DFT results

- ordered Mg₀.₄Cd₀.₆S (R3m, no. 160), (0001) in-plane biaxial strain of -0.75%: rev-vdW-DF2 theoretical direct gap Eg,dir 1.547 eV
- herzenbergite (SSn): evGW0@r2SCAN (remark: doubtful: the result may owe much to the strain of another method's geometry) theoretical direct gap Eg,dir 1.728 eV; vs experimental value: smallest direct gap 1.3 eV (orthorhombic, bulk)
- BeCdSe₂ (I4̄2d, no. 122): GGA-PBEsol theoretical direct gap Eg,dir 1.789 eV
- AsRhTe (P2₁3, no. 198): HSE theoretical direct gap Eg,dir 1.402 eV